We ran DFT (LDA) on CsK2 in P63/mmc and found that its electronic density of states near the Fermi level (within about 0.4 eV) is 0.846 states/eV per atom.
When HfNb3O8 in C2/m is calculated with LDA+U, the electronic density of states near the Fermi level (within about 0.4 eV) is 0.549 states/eV per atom.
We ran DFT (PBEsol) on PbSi7C4Ge4 in P3m1 (at 5 GPa) and found that its electronic density of states near the Fermi level (within about 0.4 eV) is 0.281 states/eV per atom.
We ran DFT (LDA) on WN (tungsten mononitride) in P6_3mc (uniaxial ε_[0001] = +2%, ε_⊥ = 0) and found that its electronic density of states near the Fermi level (within about 0.4 eV) is 0.415 states/eV per atom.
When ZrPdNi2Si4 (zirconium palladium nickel silicide) in Pm ((001)-plane biaxial strain: +1.5%) is calculated with DFT (PBEsol), the electronic density of states near the Fermi level (within about 0.4 eV) is 0.430 states/eV per atom, the strain energy per atom is 2.335 meV atom⁻¹ and the half-trace of the in-plane stress tensor (compression negative) is 1.651 GPa.
When Nb8CN7 in C2/m is calculated with LAK, the electronic density of states near the Fermi level (within about 0.4 eV) is 0.260 states/eV per atom.
We ran DFT (LDA) on FeGeSi in Fmmm ((001)-plane biaxial strain: -1.5%) and found that its electronic density of states near the Fermi level (within about 0.4 eV) is 0.425 states/eV per atom and its highest spin moment of any atom is 1.214 Bohr magnetons.
When beta-scandium is calculated with DFT (PBEsol), the electronic density of states near the Fermi level (within about 0.4 eV) is 2.221 states/eV per atom and the total energy relative to the hexagonal close-packed (A3) phase is 112.4 meV atom⁻¹.
We ran rev-vdW-DF2 on LiAuSb (lithium gold antimonide) in F-43m and found that its electronic density of states near the Fermi level (within about 0.4 eV) is 0.438 states/eV per atom.
When Zr2Mo5CrN8 (zirconium molybdenum chromium nitride) in P2/m (pressure: 3 GPa) is calculated with SCAN, the electronic density of states near the Fermi level (within about 0.4 eV) is 0.440 states/eV per atom.
We ran DFT (PBE) on Ba4BiSb in I4mm and found that its electronic density of states near the Fermi level (within about 0.4 eV) is 0.616 states/eV per atom.
We ran DFT (r2SCAN) on Sn3Si3C2Ge4 in Pmm2 and found that its electronic density of states near the Fermi level (within about 0.4 eV) is 0.111 states/eV per atom.
When MnFe2O4 (Mn ferrite) in Fd-3m is calculated with WC, the electronic density of states near the Fermi level (within about 0.4 eV) is 0.721 states/eV per atom, the spin polarization ratio near the Fermi energy is -68.87 % and the highest spin moment of any atom is 3.764 Bohr magnetons. Measurements on it find an ordered moment of 4.6 μB (spinel, powder, for Mn, 4.2 K, mean over tetrahedral A site, about 81% Mn, rest Fe, neutron diffraction).
When Ge11C in Cm is calculated with DFT (PBEsol), the electronic density of states near the Fermi level (within about 0.4 eV) is 0.120 states/eV per atom.
We ran SCAN on Pt8GeSi7 in Pm and found that its electronic density of states near the Fermi level (within about 0.4 eV) is 0.239 states/eV per atom.
When Zr3TiN2 (zirconium titanium nitride) in Pm ((010)-plane biaxial strain: -1.2%) is calculated with DFT (PBEsol), the electronic density of states near the Fermi level (within about 0.4 eV) is 0.541 states/eV per atom, the strain energy per atom is 5.552 meV atom⁻¹ and the half-trace of the in-plane stress tensor (compression negative) is -4.973 GPa.
We ran PBE+D3(BJ) on Zr2TiMoSe8 in P2/m (-1.5% uniaxial strain along [010]) (remark: doubtful: the average over energy may be far from the value at the Fermi level itself, and can even change the other way) and found that its electronic density of states near the Fermi level (within about 0.4 eV) is 0.460 states/eV per atom.
When HfW2TiO8 (hafnium tungsten titanium oxide) in P2/m (+2.4% (001) biaxial strain, out-of-plane dimension fixed) is calculated with DFT (PBE), the electronic density of states near the Fermi level (within about 0.4 eV) is 0.589 states/eV per atom.
When Pt4GeSi3 in Cmc2_1 is calculated with DFT (r2SCAN), the electronic density of states near the Fermi level (within about 0.4 eV) is 0.243 states/eV per atom.
When NbV4Si3 (niobium vanadium silicide) in I4/mcm is calculated with DFT (PBEsol), the electronic density of states near the Fermi level (within about 0.4 eV) is 0.748 states/eV per atom.
When Hf2WMo3N6 (hafnium tungsten molybdenum nitride) in P3m1 (-1.6% uniaxial deformation along [0001]) is calculated with vdW-DF2, the electronic density of states near the Fermi level (within about 0.4 eV) is 0.415 states/eV per atom.
We ran r2SCAN+D3(BJ)-ATM+SOC on NbMoSe2S2 in P3m1 (P3m1 site ordering, fraction of unlike pairs = 10%) and found that its electronic density of states near the Fermi level (within about 0.4 eV) is 0.368 states/eV per atom.
When Nb5MoC3B3 in P3m1 is calculated with PW91, the electronic density of states near the Fermi level (within about 0.4 eV) is 0.441 states/eV per atom.
We ran DFT (PBEsol) on Hf9W4S (hafnium tungsten sulfide) in P6_3/mmc (+2% (0001) biaxial strain, out-of-plane dimension fixed) and found that its electronic density of states near the Fermi level (within about 0.4 eV) is 0.831 states/eV per atom and its half-trace of the in-plane stress tensor (compression negative) is 5.874 GPa.
When TaWCrC (tantalum tungsten chromium carbide) in P-6m2 is calculated with rSCAN, the electronic density of states near the Fermi level (within about 0.4 eV) is 0.679 states/eV per atom.
We ran SCAN on In2AlPSb2 in C2/m and found that its electronic density of states near the Fermi level (within about 0.4 eV) is 0.295 states/eV per atom.
We ran DFT (PBE) on HfZrMo4N6 (hafnium zirconium molybdenum nitride) in P312 ((0001)-plane biaxial strain: -1%) and found that its electronic density of states near the Fermi level (within about 0.4 eV) is 0.315 states/eV per atom.
When PbSi2CGe2 in P3m1 (on the lattice of SnSi2CGe2) is calculated with DFT (PBEsol), the electronic density of states near the Fermi level (within about 0.4 eV) is 0.202 states/eV per atom.
We ran DFT (LDA) on IrRh2Al3 in C2/m (-2.4% biaxial strain in the (001) plane) (remark: doubtful: the average over energy may be far from the value at the Fermi level itself, and can even change the other way) and found that its electronic density of states near the Fermi level (within about 0.4 eV) is 0.274 states/eV per atom.
When LiNb2O4 in Fd-3m is calculated with DFT (LDA), the electronic density of states near the Fermi level (within about 0.4 eV) is 0.416 states/eV per atom.
When intermetallic MgCo6Ga6 in P6/mmm is calculated with DFT (r2SCAN), the electronic density of states near the Fermi level (within about 0.4 eV) is 0.677 states/eV per atom, the spin polarization ratio near the Fermi energy is -51.14 % and the highest spin moment of any atom is 1.496 Bohr magnetons.
We ran DFT (PBEsol) on RhCu3Al8 in C2 and found that its electronic density of states near the Fermi level (within about 0.4 eV) is 0.360 states/eV per atom.